Calculated properties

When (001)-oriented polar orthorhombic Hf0.5Zr0.5O2 (space group Pca2_1) between short-circuited (110)-oriented tungsten electrodes (8 cation planes thick, ordered alloy, bcc W strained to fit the film, single domain, polarization counted from cubic fluorite, with Ga in place of all the outermost cations and 1/2 O removed for each outermost cation at its top interface) is calculated with LDA on r2SCAN+rVV10 geometries (remark: not checked against measurements; an interface reacted), the change in mean electron barrier of both interfaces on polarization reversal (P_up − P_down) is -0.67 eV and the energy difference between polarization states (up minus down) is -1.27 J/m².

We ran PBEsol ΔSCF on r2SCAN+rVV10 geometries on a Br atom (bonded to Ta; Br-Ta 2.48 Å; one of 4 alike) of intact adsorbed TaBr5 on α-cristobalite SiO2(101) surface with 4.9 single silanol groups per nm² (adsorption density 0.61 nm⁻²) (remark: its lab check passed, but had no case like this) and found that its Br 3d5/2 core ionization energy (relative to the vacuum level of the surface with no adsorbate, calibrated using one experimental peak) is 74.63 eV.

When N2 adsorbed on Mo(110) with a precoverage of 1.8 CH2CHCHCH2 nm⁻² (surface cell area 1.12 nm²) is calculated with optB88-vdW//rev-vdW-DF2 (remark: the same calculation in rev-vdW-DF2 missed its lab check on clean surfaces; the layer has a lower arrangement that the search missed), the chemisorption or physisorption energy (negative if bound) is -1.50 eV and the change in adsorption energy relative to the clean surface (positive = weaker binding) is 0.00 eV.

We ran r2SCAN+rVV10 on single S atom on free-standing 1L h-BN with a single B vacancy rimmed by 3 substitutional O atoms (at its landing site) and found that its wavenumber of the guest's highest vibration in the harmonic approximation (sheet immobilised) is 351 cm-1, its 2nd highest harmonic vibrational frequency of the guest (sheet fixed) is 125 cm-1 and its harmonic wavenumber ν̃ of the 3rd highest guest mode (rigid sheet) is 124 cm-1.